| Formula | Space group | System | Theory | Remark | Result |
|---|---|---|---|---|---|
| hydroxylated monoclinic ZrO2(-111), with 4.5 bridging OH per nm² | - | N atom (bonded to 3 Si, and to Zr of the surface) of intact adsorbed trisilylamine, coverage 0.75 per nm² | PBEsol ΔSCF on r2SCAN+rVV10 geometries | not checked against measurements | core-level N 1s binding-energy shift (relative to N bonded to 3 Si in gaseous SiH3(NSi2H6)) -1.79 eV |
| bare β-Si3N4(0001) | - | N atom (in C6H17N2Si; bonded to 2 C and Si, and to Si of the surface; N-C 1.49 to 1.50 Å, N-Si 2.14 Å, N-surface Si 1.80 Å) of reacted SiMe2(NMe2)2 (split into C6H17N2Si (on N and Si) and H (on N)), coverage 0.67 per nm² | r2SCAN ΔSCF on r2SCAN+rVV10 geometries | not checked against measurements; the surface is metastable, as it has a lower form; other products may be lower | core-level N 1s binding-energy shift (relative to N bonded to 2 C and Si in gaseous SiMe2(NMe2)2) 1.46 eV; initial-state part of the N 1s shift (relative to N bonded to 2 C and Si in gaseous SiMe2(NMe2)2) 3.01 eV; final-state (screening) part of the N 1s shift (relative to N bonded to 2 C and Si in gaseous SiMe2(NMe2)2) -1.55 eV |
| hydroxylated bixbyite In<sub>2</sub>O<sub>3</sub>(111) surface with 3.4 bridging OH groups per nm² | - | N atom (in NH2; bonded to 2 H, and to 2 In of the surface) of the adsorbed product of the step OH* + NH3 → NH2* + H2O, coverage 0.56 per nm² | PBEsol ΔSCF on r2SCAN+rVV10 geometries | not checked against measurements; the product may have lower forms | core-level N 1s binding-energy shift (relative to N bonded to 3 H in gaseous NH3) -3.12 eV |
| hexagonal GaN | - | Rh<sub>Ga</sub> center, charge +2, atom: N with 1 Rh at 1.92 Å and 3 Ga at 2.02 Å, 1.9 Å from the defect | r2SCAN ΔSCF | such values missed their lab check; less sure, as charge may have moved towards the hole | core-level N 1s binding-energy shift (relative to the perfect crystal) 1.57 eV; final-state (screening) part of the N 1s shift (relative to the perfect crystal) -0.58 eV |
| TaN(001)/a-SiO<sub>2</sub>/TaN(001) stack with 4.0 extra O atoms per nm² | - | N atom (bonded to 6 Ta at 2.19 to 2.32 Å; 3.2 Å from the defect's centre; 2.2 Å into the electrode from the electrode's outer plane) at an N vacancy (4.4 Å into the electrode from the electrode's outer plane) in a stack | PBEsol ΔSCF on r2SCAN geometries | atoms' shifts narrowly missed their lab check; one small model of the interface | core-level N 1s binding-energy shift (relative to the same atom without the defect) -0.52 eV; initial-state part of the N 1s shift (relative to the same atom without the defect) -0.45 eV; final-state (screening) part of the N 1s shift (relative to the same atom without the defect) -0.07 eV |
| Si3N4 on the polar faces of GaN | - | N atom (bonded to 1 N at 1.61 Å and 2 Si at 1.69 to 1.78 Å; 0.0 Å from the defect's centre; 3.6 Å into the amorphous Si3N4 from the interface at the Ga face (0001) of GaN) at an N dangling bond (backed by two Si) (charge +1; 3.6 Å into the amorphous Si3N4 from the interface at the Ga face (0001) of GaN) in a stack | HSE06 ΔSCF | atoms' shifts narrowly missed their lab check; one small model of the interface; includes this model's interface dipole | core-level N 1s binding-energy shift (relative to the mean line inside the GaN without the defect) 1.58 eV |
| pristine (001) facet of C54-type TiSi<sub>2</sub> | - | N atom (bonded to 2 C and W) of intact adsorbed W(NtBu)2(NMe2)2, coverage 0.64 per nm² | PBEsol ΔSCF on r2SCAN+rVV10 geometries | not checked against measurements; the thin slab distorts; the surface is metastable, as it has a lower form; partly dissociated, with a bond stretched by over 18%; a bond of the surface opens | core-level N 1s binding-energy shift (relative to N bonded to 2 C and W in gaseous W(NtBu)2(NMe2)2, after adding the adsorbate-free surface's work function) -1.78 eV |
| hydroxylated monoclinic HfO<sub>2</sub> (-111) facet with 2.3 terminal OH and 2.3 μ-OH groups per nm² | - | N atom (in C9H23HfN3; bonded to 2 C and Hf, and to Hf of the surface; one of 2 alike) of the adsorbed product of the step O-Hf(NEtMe)3* + O → O-Hf(NEtMe)2(NMeCHMe)* + OH (earlier: Hf(NEtMe)4 binds at O-H and loses NEtMe as HNEtMe), coverage 0.76 per nm² | r2SCAN ΔSCF on r2SCAN+rVV10 geometries | not checked against measurements; the product may have lower forms | core-level N 1s binding-energy shift (relative to N bonded to 2 C and Hf in gaseous Hf(NEtMe)4) 0.19 eV; initial-state part of the N 1s shift (relative to N bonded to 2 C and Hf in gaseous Hf(NEtMe)4) 1.22 eV; final-state (screening) part of the N 1s shift (relative to N bonded to 2 C and Hf in gaseous Hf(NEtMe)4) -1.03 eV |
| α-cristobalite SiO2(101) with 4.9 single silanols per nm² | - | N atom (in CuH3N2; bonded to 2 H and N; donating an H bond to O) of the adsorbed product of the step O-Cu(hfac)* + N2H4 → O-Cu(NHNH2)* + Hhfac (earlier: Cu(hfac)2 binds at O-H and loses hfac as Hhfac), coverage 0.61 per nm² | r2SCAN ΔSCF on r2SCAN+rVV10 geometries | not checked against measurements; the product may have lower forms | core-level N 1s binding-energy shift (relative to N bonded to 2 H and N in gaseous N2H4) 0.34 eV; initial-state part of the N 1s shift (relative to N bonded to 2 H and N in gaseous N2H4) 2.20 eV; final-state (screening) part of the N 1s shift (relative to N bonded to 2 H and N in gaseous N2H4) -1.86 eV |
| InGaZnO<sub>4</sub> (amorphous, 6.9 surface OH per nm²) | - | N atom (in C6H16HfN2; bonded to 2 C and Hf, and to Ga of the surface) of the adsorbed product of the step O-H* + O-Hf(NEtMe)3* → (O)2Hf(NEtMe)2* + HNEtMe (earlier: Hf(NEtMe)4 binds at O-H and loses NEtMe as HNEtMe), coverage 0.86 per nm² | HSE06 ΔSCF on r2SCAN+rVV10 geometries | not checked against measurements; one small patch, and a learned potential made the glass; the surface is metastable, as it has a lower form; the product may have lower forms | core-level N 1s binding-energy shift (relative to N bonded to 2 C and Hf in gaseous Hf(NEtMe)4) 1.17 eV |
| bare Ru(0001) slab | - | N atom (bonded to O and Co, and to 2 Ru of the surface) of intact adsorbed Co(CO)3(NO), coverage 0.99 per nm² | RPBE ΔSCF on r2SCAN+rVV10 geometries | not checked against measurements; partly dissociated, with a bond stretched by over 18% | core-level N 1s binding-energy shift (relative to N bonded to O and Co in gaseous Co(CO)3(NO), after adding the adsorbate-free surface's work function) -4.42 eV |
| hydroxylated hexagonal La2O3(0001), with 10.0 OH per nm² | - | N atom (in C7H12HfNO; bonded to 2 C and Hf, and to La of the surface) of the adsorbed product of the step O-Hf(C5H5)(NMe2)2* + H2O → O-Hf(C5H5)(NMe2)(OH)* + HNMe2 (earlier: HfCp(NMe2)3 binds at O-H and loses NMe2 as HNMe2), coverage 0.83 per nm² | PBEsol ΔSCF on r2SCAN+rVV10 geometries | not checked against measurements; one of several forms of this termination; the surface is metastable, as it has a lower form; the product may have lower forms; a little less sure, as it converged slowly | core-level N 1s binding-energy shift (relative to N bonded to 2 C and Hf in gaseous HfCp(NMe2)3, a mean over 3 such atoms) -1.67 eV |
| bare Cu(100) slab | - | N atom (in C6H18N3Ti; bonded to 2 C and Ti, and to Cu of the surface) of the adsorbed product of the step Ti(NMe2)4 → Ti(NMe2)3* + NMe2*, coverage 0.99 per nm² | PBEsol ΔSCF on r2SCAN+rVV10 geometries | not checked against measurements; the product may have lower forms | core-level N 1s binding-energy shift (relative to N bonded to 2 C and Ti in gaseous Ti(NMe2)4, after adding the adsorbate-free surface's work function) 0.32 eV |
| cubic BN | F-43m, No. 216 | Si<sub>B</sub>-Be<sub>B</sub> pair, charge 0, atom: N with 2 B at 1.53 Å, 1 Si at 1.65 Å and 1 Be at 1.66 Å, 1.7 Å from the defect | HSE06 ΔSCF on r2SCAN geometries | such values missed their lab check | core-level N 1s binding-energy shift (relative to the perfect crystal) -0.54 eV |
| hydroxylated α-Al2O3(0001), with 15.3 bridging OH per nm² | - | N atom (in C4H13AlNO; bonded to 3 C and Al) of the adsorbed product of the step O-AlH2(NEtMe2)* + H2O → O-AlH(OH)(NEtMe2)* + H2 (earlier: AlH3(NEtMe2) binds at O-H and loses H as H2), coverage 0.73 per nm² | r2SCAN ΔSCF on r2SCAN+rVV10 geometries | not checked against measurements; the product may have lower forms | core-level N 1s binding-energy shift (relative to N bonded to 3 C and Al in gaseous AlH3(NEtMe2)) -2.17 eV; initial-state part of the N 1s shift (relative to N bonded to 3 C and Al in gaseous AlH3(NEtMe2)) -1.33 eV; final-state (screening) part of the N 1s shift (relative to N bonded to 3 C and Al in gaseous AlH3(NEtMe2)) -0.84 eV |
| SiO<sub>2</sub>/GaN (polar faces) | - | N atom (bonded to 3 Ga at 1.93 to 1.98 Å and 1 Ge at 1.99 Å; bonded to the added Ge; 1.4 Å into the GaN from the interface at the Ga face (0001) of GaN) at a Ga dangling bond (backed by three N) with Ge in place of the Ga (charge 0; 0.4 Å into the GaN from the interface at the Ga face (0001) of GaN) in a stack | PBEsol ΔSCF on HSE06 geometries | atoms' shifts narrowly missed their lab check; one small model of the interface | core-level N 1s binding-energy shift (relative to the same atom without the defect) -0.05 eV; initial-state part of the N 1s shift (relative to the same atom without the defect) 0.09 eV; final-state (screening) part of the N 1s shift (relative to the same atom without the defect) -0.14 eV |
| fully strained Al<sub>0.25</sub>Ga<sub>0.75</sub>N epilayer on GaN(0001) | - | N atom (bonded to 3 Ga at 1.86 to 2.02 Å and 1 Al at 1.91 Å; 3.2 Å from the defect's centre; 1.7 Å into the Al0.25Ga0.75N from the interface at the N face (000-1) of GaN) at an N vacancy (charge +3; 1.6 Å into the Al0.25Ga0.75N from the interface at the N face (000-1) of GaN) in a stack | r2SCAN ΔSCF on HSE06 geometries | atoms' shifts narrowly missed their lab check; one small model of the interface; the alloy is an ordered stand-in; includes this model's interface dipole | core-level N 1s binding-energy shift (relative to the mean line inside the GaN without the defect) 1.13 eV |
| p(2×1)-O/Mo(110) (0.5 ML, threefold hollow) | - | N atom (bonded to 2 C and Si) of intact adsorbed SiH3(NMe2), coverage 0.89 per nm² | RPBE ΔSCF on r2SCAN+rVV10 geometries | not checked against measurements; at best metastable, as a reacted form is lower | core-level N 1s binding-energy shift (relative to N bonded to 2 C and Si in gaseous SiH3(NMe2), after adding the adsorbate-free surface's work function) -0.69 eV |
| Si<sub>3</sub>N<sub>4</sub> on (001)-oriented Si | - | N atom (bonded to 3 Si at 1.74 to 1.80 Å; 3.4 Å from the defect's centre; 2.5 Å into the amorphous Si3N4 from the interface) at an N vacancy (charge -1; 3.2 Å into the amorphous Si3N4 from the interface) in a stack | PBEsol ΔSCF on HSE06 geometries | atoms' shifts narrowly missed their lab check; one small model of the interface | core-level N 1s binding-energy shift (relative to the same atom without the defect) -0.69 eV; initial-state part of the N 1s shift (relative to the same atom without the defect) -0.58 eV; final-state (screening) part of the N 1s shift (relative to the same atom without the defect) -0.11 eV |
| wurtzite AlN | P63mc | S on N's site next to a vacancy of N, charge -2, atom: N with 4 Al at 1.84 to 2.07 Å, 3.1 Å from the defect | r2SCAN ΔSCF | such values missed their lab check | core-level N 1s binding-energy shift (relative to the perfect crystal) -1.84 eV; initial-state part of the N 1s shift (relative to the perfect crystal) -1.52 eV; final-state (screening) part of the N 1s shift (relative to the perfect crystal) -0.32 eV |
| Ir(111)-(2×2)-O (θ = 1/4, fcc sites) | - | N atom (bonded to 2 H and C, and to Ir of the surface; donating 2 H bonds to O) of intact adsorbed MeNH2, coverage 0.98 per nm² | r2SCAN ΔSCF on r2SCAN+rVV10 geometries | not checked against measurements | core-level N 1s binding-energy shift (relative to N bonded to 2 H and C in gaseous MeNH2, after adding the adsorbate-free surface's work function) 0.46 eV; initial-state part of the N 1s shift (relative to N bonded to 2 H and C in gaseous MeNH2, after adding the adsorbate-free surface's work function) 3.74 eV; final-state (screening) part of the N 1s shift (relative to N bonded to 2 H and C in gaseous MeNH2, after adding the adsorbate-free surface's work function) -3.28 eV |
| bare θ-TaN(0001), ending in Ta | - | N atom (in C4H12NSi; bonded to 2 C and Si, and to Ta of the surface) of reacted SiMe3(NMe2) (split into C4H12NSi (on Ta), CH2 (on Ta) and H (on Ta)), coverage 1.12 per nm² | r2SCAN ΔSCF on r2SCAN+rVV10 geometries | not checked against measurements; the surface is metastable, as it has a lower form; other products may be lower | core-level N 1s binding-energy shift (relative to N bonded to 2 C and Si in gaseous SiMe3(NMe2), after adding the adsorbate-free surface's work function) 0.44 eV; initial-state part of the N 1s shift (relative to N bonded to 2 C and Si in gaseous SiMe3(NMe2), after adding the adsorbate-free surface's work function) 2.99 eV; final-state (screening) part of the N 1s shift (relative to N bonded to 2 C and Si in gaseous SiMe3(NMe2), after adding the adsorbate-free surface's work function) -2.55 eV |
| clean Si(100)-p(2×2) with buckled dimers | - | N atom (in C12H29N3Ta; bonded to C and Ta, and to Si of the surface) of reacted Ta(NtBu)(NEt2)3 (split into C12H29N3Ta (on Si) and C4H10N (on Si)), coverage 0.42 per nm² | HSE06 ΔSCF on r2SCAN+rVV10 geometries | not checked against measurements; other products may be lower | core-level N 1s binding-energy shift (relative to N bonded to C and Ta in gaseous Ta(NtBu)(NEt2)3) 1.45 eV |
| clean Ge(100)-p(2×2) with buckled dimers | - | N atom (in C4H12NSi; bonded to 2 C and Si) of the adsorbed product of the step SiH2(NEt2)2 → SiH2(NEt2)* + NEt2*, coverage 0.78 per nm² | PBEsol ΔSCF on r2SCAN+rVV10 geometries | not checked against measurements; the product may have lower forms | core-level N 1s binding-energy shift (relative to N bonded to 2 C and Si in gaseous SiH2(NEt2)2) -0.77 eV |